DFT results

DFT (r2SCAN) predicts that Ge₆Nb₁₀P (P3̄1m) has a CIELAB lightness L* of 77, a colour parameter a* of 4, a yellowness (b*) of 4 and a CIELAB chroma C* of 5.
DFT (r2SCAN) gives La₂Mg₃Y (P4/mmm) a CIELAB lightness L* of 81, a colour parameter a* of 6, a yellowness (b*) of 0.00 and a CIELAB chroma C* of 6.
r2SCAN+rVV10 predicts that Ag₅Au₂Te₄ (C2/m) has a CIELAB lightness L* of 67, a colour parameter a* of -1, a yellowness (b*) of 0.00 and a CIELAB chroma C* of 1.
DFT (r2SCAN) gives Ca3Mg2 (Fdd2) a CIELAB lightness L* of 91, a colour parameter a* of -1, a yellowness (b*) of 8 and a CIELAB chroma C* of 8.
DFT (r2SCAN) gives PrTi2Al20 (Fd-3m) a CIELAB lightness L* of 87, a colour parameter a* of 1, a yellowness (b*) of 3 and a CIELAB chroma C* of 3.
DFT (r2SCAN) gives Ba3Mg2In (Cmmm) a CIELAB lightness L* of 80, a colour parameter a* of 0.00, a yellowness (b*) of 6 and a CIELAB chroma C* of 6.
DFT (r2SCAN) gives Au₂CuPt₃ (P3̄m1) a CIELAB lightness L* of 85, a colour parameter a* of 0.00, a yellowness (b*) of 5 and a CIELAB chroma C* of 5.
DFT (r2SCAN) predicts that ZrTi2Ga5 (I4/mmm) has a CIELAB lightness L* of 78, a colour parameter a* of 2, a yellowness (b*) of 0.00 and a CIELAB chroma C* of 2.